Simulation summary

MgBaGeSe4 (space group P21/m); r2SCAN+rVV10; energy separation ΔE to the next valence band 0.41 eV
Sr4Ba3O7 (space group Immm); r2SCAN meta-GGA; energy separation ΔE to the next valence band 0.00 eV
Cs3LaSm2Te6 (space group C2/m); r2SCAN+rVV10; energy separation ΔE to the next valence band 0.00 eV
TiZn2ON2 (space group Cmc21); r2SCAN meta-GGA; energy separation ΔE to the next valence band 0.20 eV
ScLiKCl5 (space group C2/c); r2SCAN+rVV10; energy separation ΔE to the next valence band 0.01 eV
TlBF4 (space group Pnma); r2SCAN meta-GGA; energy separation ΔE to the next valence band 0.00 eV
Cd2Cs3F7 (space group I4/mmm); r2SCAN meta-GGA; energy separation ΔE to the next valence band 0.00 eV
InK3Cl4 (space group Cmmm); r2SCAN+rVV10; energy separation ΔE to the next valence band 1.81 eV
C15H12BrNO (space group P21); r2SCAN+rVV10; energy separation ΔE to the next valence band 0.00 eV
C10H11N3O5 (space group P-1); r2SCAN+rVV10; energy separation ΔE to the next valence band 0.08 eV
SrGe2F6 (space group C2/c); r2SCAN meta-GGA; energy separation ΔE to the next valence band 0.03 eV
C9H7BrCl3N3 (space group P21); r2SCAN+rVV10; energy separation ΔE to the next valence band 0.13 eV
trechmannite AgAsS2; r2SCAN meta-GGA; energy separation ΔE to the next valence band 0.00 eV
TlHgIBr2 (space group P21/m); r2SCAN+rVV10; energy separation ΔE to the next valence band 0.00 eV
Na2PbHgBr6 (space group R3); r2SCAN+rVV10; energy separation ΔE to the next valence band 0.55 eV
SnZnBi2O6 (space group P21/c); r2SCAN meta-GGA; energy separation ΔE to the next valence band 0.00 eV
Ba3Te2Se (space group P-3m1); r2SCAN+rVV10; energy separation ΔE to the next valence band 0.00 eV
C12H11BrO4S (space group P-1); r2SCAN+rVV10; energy separation ΔE to the next valence band 0.18 eV
CrCaO4 (space group I41/amd); r2SCAN meta-GGA; energy separation ΔE to the next valence band 0.06 eV
Na2CaCeSe4 (space group P2/m); r2SCAN+rVV10; energy separation ΔE to the next valence band 0.00 eV
NaGeSbO5 (space group C2/c); r2SCAN meta-GGA; energy separation ΔE to the next valence band 0.24 eV
normal spinel TiMg2O4; r2SCAN meta-GGA; energy separation ΔE to the next valence band 0.00 eV
C10H12S4 (space group P-1); r2SCAN+rVV10; energy separation ΔE to the next valence band 1.62 eV
LaHS (space group P63/mmc); r2SCAN meta-GGA; energy separation ΔE to the next valence band 0.00 eV